{"compound": "3C-silicon carbide", "system": "Fe substitutional on Si (Fe_Si), charge state +1, 1 unpaired electron, free-carrier scattering neglected, defect concentration 1 × 10²⁰ cm⁻³", "method": "HSE06 (partly with r2SCAN force constants) + T-matrix and Boltzmann transport", "remark": "the same calculation in r2SCAN missed its lab check on dopants that give free carriers; the defect's scattering is probably a little low; leaves out scattering by the defect's spin or reorientation; may not be converged in the phonon mesh; from a small supercell, whose images affect the defect strongly", "lattice thermal conductivity at 200 K [W/(m K)]": 413, "lattice thermal conductivity at 400 K [W/(m K)]": 207, "lattice thermal conductivity at 600 K [W/(m K)]": 144}
{"compound": "alpha-Ga2O3", "space_group": "R-3c", "system": "Sb on Ga's site, charge +2, no free-carrier scattering, 1e20 defects/cm³, averaged over directions", "method": "r2SCAN + T-matrix and Boltzmann transport", "remark": "this method missed its lab check on dopants that give free carriers; the defect's scattering is probably a little low", "lattice thermal conductivity at 200 K [W/(m K)]": 25.2, "lattice thermal conductivity at 400 K [W/(m K)]": 11.2, "lattice thermal conductivity at 600 K [W/(m K)]": 7.31}
{"compound": "cubic diamond (carbon)", "system": "substitutional Rh impurity (Rh_C), q = +1, n_def = 1 × 10²⁰ cm⁻³, no scattering by free carriers", "method": "r2SCAN + T-matrix and Boltzmann transport", "remark": "this method missed its lab check on dopants that give free carriers", "lattice thermal conductivity at 200 K [W/(m K)]": 738, "lattice thermal conductivity at 400 K [W/(m K)]": 509, "lattice thermal conductivity at 600 K [W/(m K)]": 447}
{"compound": "zinc-blende InP", "space_group": "F-43m", "system": "Ge on P's site, charge -1, no free-carrier scattering, 1e20 defects/cm³", "method": "PBEsol (partly with r2SCAN force constants) + T-matrix and Boltzmann transport", "remark": "the same calculation in r2SCAN missed its lab check on dopants that give free carriers; the defect's scattering is probably a little low", "lattice thermal conductivity at 200 K [W/(m K)]": 43.1, "lattice thermal conductivity at 400 K [W/(m K)]": 21.8, "lattice thermal conductivity at 600 K [W/(m K)]": 13.9}